When the reaction Rh(EtCp)(CO)2(g) + 0.1786 CH3CH2OH(g) → Rh(s) + 5/7 cyclo[C(CHCH3)CHCHCHCH](g) + 2.179 CH2CO(g) is calculated with r2SCAN+rVV10//rev-vdW-DF2 (remark: this method missed its lab check, putting depositions too far uphill), the electronic energy change of the reaction, ΔE is 3.00 eV, the Gibbs reaction energy at 200 °C, all gases at 1 bar each is 1.42 eV, the Gibbs reaction energy at 300 °C, all gases at 1 bar each is 1.14 eV and the Gibbs reaction energy at 400 °C, all gases at 1 bar each is 0.86 eV.